DFT results

melt-quenched amorphous InGaZnO4 (quench rate 3 K/ps), O atom (bonded to 1 In, 1 Ga and 1 Zn; 2.64 Å from the defect) at interstitial H (charge -1; as H on metal; nearest metals Zn at 1.7 Å, Zn at 1.9 Å, In at 2.2 Å, Ga at 2.7 Å and Ga at 3.1 Å) / r2SCAN (remark: such values missed their lab check; a learned potential made the glass; usually not the lowest form at this charge; includes a lasting rearrangement of the glass) / electric quadrupole coupling constant C_Q of the O-17 nucleus: 5.37 MHz / quadrupole asymmetry parameter η: 0.28